Task: estimate the r2SCAN+rVV10 result for a gain peak (mostly the C-C stretch of CH3 bonded to C; the higher in wavenumber of 2 such) in the infrared difference spectrum (after less before, reacting groups only, field normal to the surface, 20 cm-1 line width) of the step O-H* + Hf(NEt2)4 → O-Hf(NEt2)3* + HNEt2 on hydroxylated α-cristobalite SiO₂(101) (single silanols, 4.9 OH/nm²) (simulation cell of 1.6 nm²) (remark: such values missed their lab check in r2SCAN+rVV10; the product may have lower forms).
Answer: harmonic wavenumber 1064 cm-1

Task: estimate the DD-r2SCAN result for the vacancy–Sn complex (V_O–Sn_Ga) in β-Ga₂O₃ in No. 12 (Ga site: 4-fold O coordination, mean distance 1.84 Å, O site: 3-fold Ga coordination, mean distance 1.91 Å, net moment 1 μB (q = +2) and 0 μB (q = +1), metastable geometry for q = +2) (remark: one charge is never the lowest (negative U); the pair isn't bound at some charges; such values missed their lab check).
Answer: emission width at 0 K (electron capture at charge +2) 0.50 eV

Task: estimate the rev-vdW-DF2 result for the band of the antisymmetric Co-C stretch of CH bonded to two C and Co (2 modes per cell) at the reacting site after the step CoCp(CO)2 → Co(C5H5)(CO)* + CO* on bare Rh(111) (1.0 nm² cell) (remark: the product may have lower forms).
Answer: mean length of the stretching bonds 2.080 Å

Task: estimate the PBEsol on HSE06 geometries result for the F–B complex (F_N–B_Ga) in GaN (spin-1/2 center with charge +1 and roughly C1 symmetry) (remark: this charge is never the stable one).
Answer: net spin on all the B atoms 0.01 electrons, net spin on all the F atoms 0.11 electrons, net spin on all the Ga atoms 0.48 electrons and net spin on all the N atoms 0.41 electrons

Q: What does HSE06 give for the vacancy–Y complex (V_O–Y_Hf) in monoclinic HfO₂ in No. 14 (most favourable atomic arrangement for each defect charge) (remark: not checked against measurements)?
A: The lowest principal value of the elastic dipole (positive if it expands the crystal) (charge +1, Fermi level at the valence band top) is 4.5 eV, the middle principal value of the elastic dipole (positive if it expands the crystal) (charge +1, Fermi level at the valence band top) is 8.1 eV and the highest principal value of the elastic dipole (positive if it expands the crystal) (charge +1, Fermi level at the valence band top) is 8.3 eV.

Q: What does r²SCAN give for aluminum substituted for iridium at the coincidence interface of IrAl(110) and oxygen-terminated alpha-quartz SiO₂(0001) (most stable site, one antisite atom per 1.27 nm², matched at 10:6 surface cells, rotated by 0°, SiO₂ strained by 1.4% and -0.6%) (remark: an idealized interface, with no sites tried inside the SiO2; the partner has distorted; the host has moments that may be an artifact)?
A: The shortest Al-Ir distance from the antisite atom is 2.57 Å, the shortest Al-Al distance from the antisite atom is 2.95 Å, the Bader charge of the Al antisite atom is 2.05 e and the Voronoi volume of the Al antisite atom is 17.8 Å³.

Task: estimate the LAK ΔSCF on r2SCAN geometries result for an O atom (bonded to 2 Hf at 2.02 to 2.05 Å and 1 Y at 2.27 Å; bonded to the added Y; 4.8 Å into the monoclinic HfO2(001) from the electrode's outer plane) at Y on Hf's site (2.9 Å into the monoclinic HfO2(001) from the electrode's outer plane) in a stack of monoclinic HfO2(001) between Ti3AlC(001) electrodes (remark: atoms' shifts narrowly missed their lab check; one small model of the interface; the stack's own moments are left out; the shift's zero is unsure by a few tenths of an eV).
Answer: core-level O 1s binding-energy shift (relative to the mean line 3 to 5.5 Å from the metal in the monoclinic HfO2(001) without the defect) -0.54 eV

Task: estimate the r²SCAN result for an O atom (bonded to 3 Ga; 3.63 Å from the defect) at an O vacancy holding one H (charge -1; as H on metal; the missing O was bonded to 1 In, 1 Ga and 2 Zn; nearest metals Zn at 1.6 Å, Zn at 1.8 Å, Ga at 2.2 Å, In at 2.3 Å and Zn at 2.6 Å) in amorphous In-Ga-Zn oxide (In:Ga:Zn = 1:3:6) (remark: such values missed their lab check; a learned potential made the glass; it may ionize in a larger cell; metals trap two of the electrons, and in HSE06 such forms are almost never as stable as charge +1).
Answer: quadrupole coupling C_Q of ¹⁷O 4.70 MHz and field-gradient asymmetry η 0.73

Q: What does r2SCAN on HSE06 geometries give for Ir replacing Al (Ir_Al) in alpha-Al₂O₃ (charge +3, spin 3/2, about C3 symmetry, nucleus: O with 1 Ir at 1.87 Å and 3 Al at 1.93 to 2.12 Å, 1.87 Å from the atom with the most spin, mean of 3 alike) (remark: in a test radical the isotropic part was over 25% off the all-electron value)?
A: The isotropic ¹⁷O hyperfine coupling a is -12.7 MHz and the axial ¹⁷O hyperfine coupling b (A∥ = a + 2b) is 7.90 MHz.

Task: estimate the r2SCAN ΔSCF on r2SCAN+rVV10 geometries result for an S atom (bonded to 4 F, and to 2 Ru of the surface) of intact adsorbed SF4 on Ru(0001)-(2×2) with 0.25 ML of O in hcp sites (surface coverage 0.99 nm⁻²) (remark: not checked against measurements; at best metastable, as a reacted form is lower; a bond of the surface opens).
Answer: core-level S 2p3/2 binding-energy shift (relative to S bonded to 4 F in gaseous SF4, after adding the adsorbate-free surface's work function) -5.48 eV, initial-state part of the S 2p3/2 shift (relative to S bonded to 4 F in gaseous SF4, after adding the adsorbate-free surface's work function) -0.79 eV and final-state (screening) part of the S 2p3/2 shift (relative to S bonded to 4 F in gaseous SF4, after adding the adsorbate-free surface's work function) -4.69 eV

Task: estimate the r²SCAN result for Rh on Y's site in YAG (Y3Al5O12) in Ia-3d (remark: the spin is unsure).
Answer: local moment on the Rh atom (charge 0, in its PAW sphere) 1.59 μB and local moment on the Rh atom (charge -1, in its PAW sphere) 2.45 μB

Q: What does CCSD(T)//ωB97X-D3(BJ) give for the exchange reaction BBr₃(g) + AlI₃(g) → BBr₂I(g) + AlBrI₂(g) (remark: not checked against measurements; its basis overbinds saddles with such heavy atoms, so the barrier is probably too low)?
A: The transition-state enthalpy at 298 K (relative to the separated reactants, singlet path, step 1 of 2) is -17.6 kJ/mol.

Task: estimate the HSE06 result for the W–Mg complex (W_Hf–Mg_Hf) in ordered Hf₀.₅Zr₀.₅O₂ in No. 7 (polar orthorhombic phase, Hf and Zr in alternate (001) planes, charge -1, spin 1/2, about C1 symmetry, nucleus: Mg with 6 O at 2.07 to 2.26 Å, part of the defect, 3.64 Å from the atom with the most spin).
Answer: net spin on the atom (in its Voronoi cell) 0.000 electrons

Task: estimate the HISS result for Co replacing Ti (Co_Ti) in anatase TiO₂ in No. 141 (N↑ − N↓ equivalent to 3 μB at q = 0 and 4 μB at q = -1, higher-lying local minimum at q = 0) (remark: the same atoms are lower as another defect).
Answer: mass-weighted displacement ΔQ between the charge states (0/-1) 2.04 amu^½ Å and largest displacement of an atom between the charge states (0/-1) 0.19 Å

Task: estimate the r2SCAN molecular dynamics result for the recoil ejection of AlF from the surface of initially bare Al(111), then modified (added F: 3.6 per nm²) (kick along the outward normal to the group AlF as a whole, which has 3 Al-Al and 2 Al-F bonds to the surface and whose Al lies 1.57 Å below the highest atom, 0.83 nm² cell at 0 K, one trajectory after a recoil of 5.645 eV).
Answer: rise of the AlF (at 12.34 fs) 0.58 Å, rise of the AlF (at 24.54 fs) 1.05 Å, rise of the AlF (at 40.47 fs) 1.52 Å, rise of the AlF (at 69.89 fs) 2.03 Å, rise of the AlF (at 112.39 fs) 2.52 Å and rise of the AlF (at 167.96 fs) 3.02 Å

Task: estimate the PBEsol on r2SCAN geometries result for an extra Ta atom in amorphous Si3N4 (charge +1, Fermi level at mid-gap, mean over cells' lowest sites) (remark: not checked against measurements; a learned potential made the glass; the guest binds to a flaw of the glass in some cells).
Answer: solution energy (against bulk Ta) 1.09 eV and solution energy (against a free Ta atom) -7.84 eV